Calculated properties

compound, symmetry, theory, result
rhombohedral As2 Cu4 K1, "R-3m, no. 166", r2SCAN meta-GGA, ρ_calc 5.90 g cm⁻³; decomposition energy ΔE_d (compound minus competing phases) -16 meV atom⁻¹; cohesive energy per atom 3.39 eV/atom; electronic density of states at the Fermi level N(E_F) 0.28 per eV per atom
orthorhombic N3 O1 P2 Tl1, "Ima2, no. 46", TASK, TASK-calculated energy separation between the lowest direct gap and the fundamental gap 0.05 eV